Task: estimate the AFQMC on cohesion (with the RPA's size correction) result for BaGeTeO6 [#149].
Answer: AFQMC cohesive energy 4.74 eV per atom and relative correlation contribution to the cohesive energy 48 %

Q: What does AFQMC on cohesion (with the RPA's size correction) give for magnesite (magnesium carbonate)?
A: The AFQMC cohesive energy is 5.71 eV per atom and the relative correlation contribution to the cohesive energy is 33 %.
In the lab, it shows a cohesive energy of 2725 kJ/mol (standard enthalpy of atomisation).

Q: What does AFQMC on cohesion (with the RPA's size correction) give for γ-germanium(IV) nitride?
A: The AFQMC cohesive energy is 4.58 eV per atom and the relative correlation contribution to the cohesive energy is 56 %.

Q: What does AFQMC on cohesion (with the RPA's size correction) give for CsAgF4 (caesium tetrafluoroargentate(III)) [#12]?
A: The AFQMC cohesive energy is 2.92 eV per atom and the relative correlation contribution to the cohesive energy is 51 %.

Q: What does AFQMC on cohesion (with the RPA's size correction) give for NaMgF3 (sodium magnesium trifluoride) [#221]?
A: The AFQMC cohesive energy is 4.59 eV per atom and the relative correlation contribution to the cohesive energy is 25 %.

Task: estimate the AFQMC on cohesion (with the RPA's size correction) result for bromellite (beryllia).
Answer: AFQMC cohesive energy 6.19 eV per atom and relative correlation contribution to the cohesive energy 24 %
As measured, it has a cohesive energy of 269 kcal/mol (298 K).

Q: What does AFQMC on cohesion (with the RPA's size correction) give for Rb2CaBr4 [#139]?
A: The AFQMC cohesive energy is 3.44 eV per atom and the relative correlation contribution to the cohesive energy is 24 %.

Q: What does AFQMC on cohesion (with the RPA's size correction) give for PbGeTeO6 [#149]?
A: The AFQMC cohesive energy is 4.37 eV per atom and the relative correlation contribution to the cohesive energy is 55 %.

Task: estimate the AFQMC on cohesion (with the RPA's size correction) result for AlPO4 (aluminum orthophosphate) [#82].
Answer: AFQMC cohesive energy 5.89 eV per atom and relative correlation contribution to the cohesive energy 32 %

Q: What does AFQMC on cohesion (with the RPA's size correction) give for Cu3PS4 (copper(I) tetrathiophosphate) [#121]?
A: The AFQMC cohesive energy is 3.71 eV per atom and the relative correlation contribution to the cohesive energy is 56 %.

Task: estimate the AFQMC on cohesion (with the RPA's size correction) result for SrBe3O4 [#190].
Answer: AFQMC cohesive energy 5.93 eV per atom and relative correlation contribution to the cohesive energy 26 %

Task: estimate the AFQMC on cohesion (with the RPA's size correction) result for LiBeBO3 [#9].
Answer: AFQMC cohesive energy 6.01 eV per atom and relative correlation contribution to the cohesive energy 27 %